crystal  space group  theory  result
LaGeSi  Immm  r2SCAN  Fermi-level DOS projected onto La 5d orbitals (per eV per La atom) 0.49; Fermi-level DOS projected onto La 4f orbitals (per eV per La atom) 0.15; Fermi-level DOS projected onto Ge 4s orbitals (per eV per Ge atom) 0.070; Fermi-level DOS projected onto Ge 4p orbitals (per eV per Ge atom) 0.28; Fermi-level DOS projected onto Si 3p orbitals (per eV per Si atom) 0.25
NbAu3Zn2  P4/mmm  r2SCAN  Fermi-level DOS projected onto Nb 4d orbitals (per eV per Nb atom) 1.02; Fermi-level DOS projected onto Au 5d orbitals (per eV per Au atom) 0.086; Fermi-level DOS projected onto Zn 3d orbitals (per eV per Zn atom) 0.005